We ran r2SCAN meta-GGA on EuZn2PN4 [I-42m, #121] and found that its site-projected magnetic moment of N is -0.08 μ_B.
When RbCuUS3 [Cmcm] is calculated with r2SCAN meta-GGA, the site-projected magnetic moment of Cu is -0.04 μ_B.
When Ba2YbTaO6 [R-3, #148] is calculated with r2SCAN meta-GGA, the site-projected magnetic moment of Yb is 0.94 μ_B.
When Tl3Y3USe8 [R-3m, #166] is calculated with r²SCAN+rVV10, the site-projected magnetic moment of U is 2.00 μ_B.
We ran r2SCAN meta-GGA on NiCo3Cr8S16 [Pmm2] and found that its site-projected magnetic moment of Ni is -1.33 μ_B.
We ran r²SCAN+rVV10 on Rb4UPu3S8 [R-3m, #166] and found that its site-projected magnetic moment of U is 2.43 μ_B and its site-projected magnetic moment of Pu is 4.81 μ_B.
We ran r2SCAN meta-GGA on Fe3Ga2 [C2/m, #12] and found that its site-projected magnetic moment of Ga is -0.08 μ_B.
We ran r²SCAN+rVV10 on Cs3NpPu2Se6 [C2/m, #12] and found that its site-projected magnetic moment of Np is 3.72 μ_B and its site-projected magnetic moment of Pu is 4.87 μ_B.
When MnFeOTe [P2_1/m, #11] is calculated with r2SCAN meta-GGA, the site-projected magnetic moment of Mn is 3.82 μ_B, the site-projected magnetic moment of Fe is -2.88 μ_B and the site-projected magnetic moment of Te is -0.05 μ_B.
We ran r²SCAN+rVV10 on NpNBr [P4/nmm, #129] and found that its site-projected magnetic moment of Np is 2.70 μ_B and its site-projected magnetic moment of N is -0.21 μ_B.
We ran r²SCAN+U on ZnFe(O2)F5 [Imma] and found that its site-projected magnetic moment of O is 0.56 μ_B.
We ran r2SCAN meta-GGA on RbFeIO6 [P312, #149] and found that its site-projected magnetic moment of Fe is 1.67 μ_B.